Calculated properties

[GW (G0W0@r2SCAN)] As₂Cd (space group I4₁22), start: r²SCAN: calculated electronic band gap = 0.84 eV [observed: band gap 1.0 eV (approximate value, crystalline)]
[PBEsol] PdTi₂V (space group P4/mmm): mass density = 7.11 g/cc, energy relative to the most stable decomposition products = 10 meV atom⁻¹, total density of states (TDOS) at EF = 0.85 per eV per atom
[r²SCAN] Mg2TiIn4 (space group I4/mmm): cell volume per atom = 22.7 Å3/atom
[HSE06] CdSSe₄Zn₄ (space group I-4): cell volume per atom = 23.5 Å3/atom
[r²SCAN] Ag₂Sc₅Si₈ (space group Imm2): mass density = 4.22 g/cc, energy relative to the most stable decomposition products = 166 meV atom⁻¹, crystal binding energy relative to isolated atoms = 4.63 eV per atom, total density of states (TDOS) at EF = 0.45 per eV per atom
[r2SCAN+rVV10] Ba5SbTe2I2 (space group C2/m): spin polarization of the current (negative for minority spin) = 0.00 %, rms electron velocity at the Fermi level = 5.51 10⁵ m/s, minimum directional plasma frequency = 2.18 eV, resistivity × mean free path (ρλ) = 52.1 10⁻¹⁶ Ω m², best-axis resistivity scaling figure of merit ρ0 × λ = 46.0 10⁻¹⁶ Ω m², ρλ along the worst axis = 58.1 10⁻¹⁶ Ω m²
[r2SCAN+U] AlCrMgO₄ spinel (space group Imma): −ΔE_rxn with H2O(s) = 0.15 eV per molecule
[r²SCAN] Bi₂₄O₄₁P₂ (space group P222): mass density = 8.87 g/cc, energy relative to the most stable decomposition products = 4 meV atom⁻¹, crystal binding energy relative to isolated atoms = 4.10 eV per atom